La4SiO8 (C2/m) by PBEsol → formation energy per atom -3.2 eV atom⁻¹
YAg2AsO4 (P2/m) by MACE-MPA-0 (machine-learned potential) → formation energy per atom -1.4 eV atom⁻¹
LiNa2SbS4 (I-4), I-4 site ordering, fraction of unlike pairs = 33% by PBEsol → formation energy per atom -0.5 eV atom⁻¹
TlAu2BiCl6 (R-3) by rSCAN (remark: doubtful: it includes the strain energy of another functional's geometry) → formation energy per atom -0.7 eV atom⁻¹